Computed values

## ligand-loss step Al(N(CH3)2)3F(ad) → Al(N(CH3)2)2F(ad) + N(CH3)2(ad) on the Al/Ru-terminated RuAl(110) slab
harmonic transition-state theory on optB88-vdW//rev-vdW-DF2 results
remark: the same calculation in rev-vdW-DF2 missed its lab check on barriers
lg(k_fwd/s⁻¹) at 200 °C: 9.2
lg(k_fwd/s⁻¹) at 300 °C: 9.8
lg(k_fwd/s⁻¹) at 400 °C: 10.2
log10 of the reverse rate constant in s⁻¹ at 300 °C, per site at unit coverages: 5.9

## sapphire (alumina), La_{Al}-Vac_{O} associate, spin magnetic moments of 0 and 1 μB in charge states +2 and +1, respectively, metastable in charge state +1
r2SCAN + one-dimensional multiphonon theory with HSE06 coupling results
remark: other routes probably dominate; such values missed their lab check badly, and real capture can be far faster
direct MPE electron capture cross section at room temperature (initial charge +2): 1e-20 cm²

## dissociation of adsorbed HCOOH into adsorbed HCO and adsorbed OH on Rh(111) bearing 1.3 acetylacetonate ligands per nm², 1.57 nm² cell, acac: acetylacetonate
rev-vdW-DF2 results
remark: this method missed its lab check on clean surfaces' barriers; the barrier may be too high, as the path starts above the reactants' lowest state; the clean surface's value is doubtful; the clean surface's cell may differ in width
transition-state energy relative to that on the clean surface, both referenced to the gas phase: -0.02 eV

## hydroxylated hexagonal La2O3(0001), with 10.0 OH per nm², surface O atom (bonded to 5 La; 3.3 Å below the adsorbate-free surface's top heavy atom) beside the adsorbed product of the step O-H* + AlCl3 → O-AlCl2* + HCl, coverage 0.83 per nm²
r2SCAN on r2SCAN+rVV10 geometries results
remark: one of several forms of this termination; the surface is metastable, as it has a lower form; the product may have lower forms; a little less sure, as it converged slowly
Q_Bader of O (final state, incl. core-hole charge): -0.85 e

## WSe2 (tungsten diselenide), lattice Se atom given an initial recoil energy, 2H stacking, PKA with 3 bonded W, 150-atom cell, 0 K, lattice from r2SCAN+rVV10, launched along [-1 0.24 0.76 0.03] (38° from a bonded neighbour), path 1.0 Å from the Se atom 3.1 Å in front, one trajectory with 27.1 eV recoil energy
PBEsol on r2SCAN geometries results
remark: not checked against measurements
trajectory's peak potential energy above that of the defect-free crystal: 18.85 eV

## beta-silicon carbide, Pt_{Si} center, 3C polytype, charge 0, spin 1, about Cs symmetry, nucleus: C with 3 Si at 1.84 to 1.88 Å and 1 Pt at 2.05 Å, 2.05 Å from the atom with the most spin
PBEsol on HSE06 geometries results
remark: the ground state is unsure
A_iso(¹³C): 4.20 MHz
¹³C anisotropic hyperfine parameter b (A∥ = a + 2b): 6.54 MHz
N↑ − N↓ in the atom's Voronoi cell: 0.170 electrons

## amorphous In-Ga-Zn-O (In:Ga:Zn = 1:1:2), Zn atom (bonded to 3 O; to 4 O without the defect; 2.57 Å from the defect) at an O vacancy with one H 4.3 Å away (charge -1; as H on metal; the missing O was bonded to 2 In and 2 Zn; the metals nearest to the vacant site are In at 1.7 Å, Zn at 1.9 Å, Zn at 2.0 Å, Zn at 2.6 Å and Zn at 3.3 Å)
HSE06 on r2SCAN geometries results
remark: such values missed their lab check; a learned potential made the glass; it may ionize in a larger cell; metals trap two of the electrons, and in HSE06 such forms are almost never as stable as charge +1; includes a lasting rearrangement of the glass
⁶⁷Zn quadrupolar coupling constant C_Q: 56.5 MHz

## luzonite AlGa3As4 (P-43m, cubic), C_{i} center, ordered alloy
DD-RSH-CAM results
remark: a lower state may be missing; this method missed its lab check
highest thermodynamically stable charge state: 1 e

## AlN (aluminum nitride), Sc_{Al}-H_{i} associate, charge 0, spin 1/2, about Cs symmetry, nucleus: N with 3 Al at 1.87 to 1.88 Å, 1 Sc at 2.11 Å and 1 H at 2.15 Å, 2.15 Å from the atom with the most spin
r2SCAN on HSE06 geometries results
remark: this charge is never the stable one; in a test radical the isotropic part was over 25% off the all-electron value
isotropic hyperfine parameter A_iso of ¹⁴N: 11.9 MHz
dipolar hyperfine coupling T of ¹⁴N (A∥ = A_iso + 2T): 3.82 MHz

## GaN (gallium nitride), Be_{Ga}-Vac_{N} associate, charge +2, Cs symmetry, local vibrational mode: the 3rd highest of 5, in a phonon gap
r²SCAN results
remark: its lab check passed, but had no case like this
mode frequency (harmonic): 472 cm-1

## β-gallium oxide, Ca_{Ga}-Vac_{O} associate, CN(Ga site) = 4 O at 1.84 Å on average, CN(O site) = 3 Ga at 1.91 Å on average, total moment 1 μ_B in the +2 charge state and 0 μ_B in the +1 charge state, using the metastable structure of the +1 charge state
HISS results
remark: the host also self-traps holes; such values missed their lab check
vertical absorption energy for exciting a valence band electron to the defect at charge +2: 2.69 eV

## amorphous Nb2O5 with one added Ni atom, total cell charge +1, mean over cells of the lowest-energy site
r²SCAN results
remark: this method missed its lab check; a learned potential made the glass; charge or spin leaves the guest in some cells
minimum interatomic distance to Ni: 1.94 angstrom

## monoclinic hafnium oxide, Sr_{Hf}-Ta_{Hf} associate, charge -2, spin 1/2, about C1 symmetry, nucleus: Hf with 7 O at 2.04 to 2.25 Å, 3.54 Å from the atom with the most spin
HSE06 results
remark: hardly checked against measurements for such a metal; the isotropic part lacks core polarization
principal component of A(¹⁷⁷Hf) with the smallest absolute value: 5.88 MHz
¹⁷⁷Hf A-tensor eigenvalue of intermediate magnitude: 6.46 MHz
¹⁷⁷Hf HFC principal value A_ii (greatest in magnitude): 6.80 MHz

## pristine (001) facet of monoclinic-phase ZrO2, ordered monolayer of the sulfonic acid C12H26O3S (R-SO3H → RSO3* + H*, R = dodecyl, H* on a surface anion)
r2SCAN+rVV10 on rev-vdW-DF2 geometries results
remark: not checked against measurements; the surface may rebuild to a lower form; a small difference, which magnifies errors; at one density or more, includes a rearrangement of the surface
differential reaction energy per molecule from 2.48 to 3.73 molecules/nm² (negative = favorable): -4.0 eV

## low-cristobalite SiO2 (101) facet carrying trimethylsilyloxy groups at 2.4/nm² and OH at 2.4/nm², O atom (in a molecule with no bond to the surface; bonded to C; accepting an H bond from O) of intact adsorbed benzaldehyde, 0.61 nm⁻² coverage
r2SCAN+rVV10 results
remark: one of several forms of this termination; at best metastable, as a reacted form is lower
O–C bond length: 1.22 angstrom
hydrogen-bond distance to the H of the donor O–H group: 1.67 angstrom
height z (z = 0 at the top heavy atom of the adsorbate-free surface): -1.2 angstrom

## a regular Ge-Ge bond with added 2 H near the interface of nitrided GeO2 on Ge(001), 1.1 Å into the Ge from interface 2
HSE06 results
remark: one site in one model; not checked against measurements
E_bind(2 H) referenced to free atoms, positive for binding, q = 0 for both initial and final states: 3.95 eV
energy to remove 2 H atoms to the free-atom limit, Fermi level at the Ge midgap: 3.95 eV
energy gained on binding 2 isolated hydrogen atoms, Fermi level at the CBM of Ge: 3.95 eV